Task: estimate the HISS+SOC result for 4H-gold (initialized in the P63/mmc phase) (remark: doubtful: it includes the strain energy of another functional's geometry).
Answer: structural energy difference ΔE relative to the fcc phase 17.92 meV per atom